Calculated properties

formula & symmetry & system & functional & remark & result \\
\hline
Ta$_{3}$In & P6$_{3}$/mmc, #194 & - & HSE06 & - & electronic density of states near the Fermi level (within about 0.2 eV) 0.829 states/eV per atom \\
Ag$_{4}$CuAl$_{5}$ & P$\bar{6}$m2, #187 & - & optB86b-vdW & - & electronic density of states near the Fermi level (within about 0.2 eV) 0.246 states/eV per atom \\
ZrTa$_{3}$B$_{4}$ & Pmm2, #25 & - & PBEsol & - & electronic density of states near the Fermi level (within about 0.2 eV) 0.226 states/eV per atom; Voigt–Reuss–Hill shear modulus 201.0 GPa; Young's modulus (Voigt–Reuss–Hill average) 482.0 GPa; Voigt-Reuss-Hill Poisson ratio ν$_{VRH}$ 0.199; isotropic aggregate V$_{P}$ 6.636 km/s; polycrystalline shear wave velocity 4.069 km/s \\
Sc$_{2}$GeS & P6$_{3}$/mmc, #194 & - & HSE06 & - & electronic density of states near the Fermi level (within about 0.2 eV) 0.162 states/eV per atom; Voigt–Reuss–Hill shear modulus 46.86 GPa; Young's modulus (Voigt–Reuss–Hill average) 118.5 GPa; C$_{11}$ 126.9 GPa; C$_{12}$ 55.21 GPa; C$_{13}$ 53.60 GPa \\
Cu$_{3}$GeS$_{4}$ & I$\bar{4}$2m, #121 & at the lattice parameters of Ag$_{3}$GeS$_{4}$ & r2SCAN+SOC & - & electronic density of states near the Fermi level (within about 0.2 eV) 0.822 states/eV per atom \\
BaSrCuAs2 & Cmc21 & - & r²SCAN & doubtful: it relaxed to a cell whose proportions differ from the given one's by over 8% & electronic density of states near the Fermi level (within about 0.2 eV) 0.593 states/eV per atom; Voigt–Reuss–Hill shear modulus 18.23 GPa; Young's modulus (Voigt–Reuss–Hill average) 47.07 GPa; Voigt-Reuss-Hill Poisson ratio ν$_{VRH}$ 0.291; isotropic aggregate V$_{P}$ 3.525 km/s; polycrystalline shear wave velocity 1.913 km/s \\
NiCoO$_{2}$ & R$\bar{3}$m, #166 & - & HSE06 & doubtful: a missing or small moment may come from starting with too little spin, or none & electronic density of states near the Fermi level (within about 0.2 eV) 0.084 states/eV per atom \\
Ca$_{3}$MgO & Pm$\bar{3}$m, #221 & at the lattice parameters of Ba$_{3}$MgO & WC & - & electronic density of states near the Fermi level (within about 0.2 eV) 0.595 states/eV per atom \\
WFe$_{2}$Ni & I4/mmm, #139 & - & PBEsol & - & electronic density of states near the Fermi level (within about 0.2 eV) 0.956 states/eV per atom; average v$_{F}$ 3.131 10⁵ m/s; near-E$_{F}$ spin polarization -37.07 %; Voigt–Reuss–Hill shear modulus 116.9 GPa; Young's modulus (Voigt–Reuss–Hill average) 305.4 GPa; C$_{11}$ 363.2 GPa \\
Ta2Si & I4/mcm & - & rMS-RPBEl & - & electronic density of states near the Fermi level (within about 0.2 eV) 0.540 states/eV per atom \\
Ba2Mg3Zn & R-3m & - & mBEEF & - & electronic density of states near the Fermi level (within about 0.2 eV) 1.036 states/eV per atom \\
ZrAgInSn & Pmmm, #47 & - & PBEsol & - & electronic density of states near the Fermi level (within about 0.2 eV) 0.370 states/eV per atom; average v$_{F}$ 6.181 10⁵ m/s; Voigt–Reuss–Hill shear modulus 41.63 GPa; Young's modulus (Voigt–Reuss–Hill average) 109.7 GPa; orientationally averaged unscreened plasma frequency 5.162 eV; (ρλ)_avg over directions 14.69 10⁻¹⁶ Ω m² \\
ordered MoGe$_{0.5}$Si$_{1.5}$ & Amm2, #38 & - & MS1 & - & electronic density of states near the Fermi level (within about 0.2 eV) 0.078 states/eV per atom \\
Y2PtPd & Fm-3m & - & PBEsol & - & electronic density of states near the Fermi level (within about 0.2 eV) 0.579 states/eV per atom; average v$_{F}$ 6.525 10⁵ m/s; Voigt–Reuss–Hill shear modulus 38.20 GPa; Young's modulus (Voigt–Reuss–Hill average) 102.9 GPa; C$_{11}$ 162.2 GPa; C$_{12}$ 86.99 GPa \\
MgGa$_{5}$ & R32, #155 & - & r²SCAN & - & electronic density of states near the Fermi level (within about 0.2 eV) 0.322 states/eV per atom; orientationally averaged unscreened plasma frequency 9.641 eV; in-plane Drude plasma frequency 9.587 eV; free-carrier plasma energy in the c direction 9.748 eV; (ρλ)_avg over directions 7.503 10⁻¹⁶ Ω m²; basal-plane ρλ 7.539 10⁻¹⁶ Ω m² \\
Ni$_{2}$AuIn & P4/mmm, #123 & - & LAK & doubtful & electronic density of states near the Fermi level (within about 0.2 eV) 0.351 states/eV per atom; average v$_{F}$ 3.319 10⁵ m/s \\
Hf$_{4}$AgCu & P4/mmm, #123 & - & HSE06 & - & electronic density of states near the Fermi level (within about 0.2 eV) 0.374 states/eV per atom; Voigt–Reuss–Hill shear modulus 58.41 GPa; Young's modulus (Voigt–Reuss–Hill average) 150.0 GPa; C$_{11}$ 201.5 GPa; C$_{12}$ 64.47 GPa; C$_{13}$ 88.36 GPa \\
Hf$_{3}$Te$_{2}$ & I4/mmm, #139 & uniaxial [100] strain of +4.5% & rVV10 & - & electronic density of states near the Fermi level (within about 0.2 eV) 0.546 states/eV per atom; E$_{strained}$ − E$_{unstrained}$ 14.18 meV atom⁻¹; σ$_{uniaxial}$ (tensile > 0) 4.121 GPa \\
ScRu$_{3}$B$_{2}$ & P6/mmm, #191 & - & HSE06 & - & electronic density of states near the Fermi level (within about 0.2 eV) 0.480 states/eV per atom; Voigt–Reuss–Hill shear modulus 103.6 GPa; Young's modulus (Voigt–Reuss–Hill average) 274.1 GPa; C$_{11}$ 372.2 GPa; C$_{12}$ 239.4 GPa; C$_{13}$ 154.5 GPa \\
TiRuAgPt & Pmmm, #47 & - & r²SCAN & - & electronic density of states near the Fermi level (within about 0.2 eV) 0.852 states/eV per atom; average v$_{F}$ 2.916 10⁵ m/s; orientationally averaged unscreened plasma frequency 4.139 eV; (ρλ)_avg over directions 10.85 10⁻¹⁶ Ω m² \\
NiAs-type TiS & - & uniaxial [1$\bar{1}$00] strain of -3.6% & WC & - & electronic density of states near the Fermi level (within about 0.2 eV) 0.523 states/eV per atom; average v$_{F}$ 2.760 10⁵ m/s \\
HgYAuGa & F$\bar{4}$3m, #216 & - & HSE06 & - & electronic density of states near the Fermi level (within about 0.2 eV) 0.327 states/eV per atom; Voigt–Reuss–Hill shear modulus 16.80 GPa; Young's modulus (Voigt–Reuss–Hill average) 47.17 GPa; C$_{11}$ 94.93 GPa; C$_{12}$ 75.42 GPa; C$_{44}$ 24.18 GPa \\
A15 Ta$_{3}$Au & - & - & r²SCAN & - & electronic density of states near the Fermi level (within about 0.2 eV) 1.365 states/eV per atom; Voigt–Reuss–Hill shear modulus 79.33 GPa; Young's modulus (Voigt–Reuss–Hill average) 212.1 GPa; C$_{11}$ 419.6 GPa; C$_{12}$ 115.0 GPa; C$_{44}$ 49.64 GPa \\
YTiSi & P4/nmm, #129 & - & r²SCAN & - & electronic density of states near the Fermi level (within about 0.2 eV) 0.946 states/eV per atom \\
SrTiN2 & R-3m & - & rev-vdW-DF2 & - & electronic density of states near the Fermi level (within about 0.2 eV) 0.061 states/eV per atom \\
SrCa$_{2}$LaRu & P4/mmm, #123 & - & HSE06 & - & electronic density of states near the Fermi level (within about 0.2 eV) 0.742 states/eV per atom \\
ScZrRuCo & P4mm, #99 & (100) biaxial strain, ε = +1.2% & WC & - & electronic density of states near the Fermi level (within about 0.2 eV) 0.440 states/eV per atom; average v$_{F}$ 3.288 10⁵ m/s \\
ordered ReS1.5Se0.5 & Pm & - & LDA & - & electronic density of states near the Fermi level (within about 0.2 eV) 0.264 states/eV per atom \\
YPd$_{2}$In & P6$_{3}$/mmc, #194 & P = 9 GPa & MN12-SX & - & electronic density of states near the Fermi level (within about 0.2 eV) 0.475 states/eV per atom \\
Pd$_{3}$In & Pm$\bar{3}$m, #221 & - & rev-vdW-DF2 & - & electronic density of states near the Fermi level (within about 0.2 eV) 0.853 states/eV per atom \\
Y$_{4}$LaAl$_{5}$ & P4/mmm, #123 & - & AM05 & - & electronic density of states near the Fermi level (within about 0.2 eV) 0.387 states/eV per atom \\
WVSi$_{2}$ & P4mm, #99 & - & HSE06 & - & electronic density of states near the Fermi level (within about 0.2 eV) 0.319 states/eV per atom; average v$_{F}$ 5.086 10⁵ m/s \\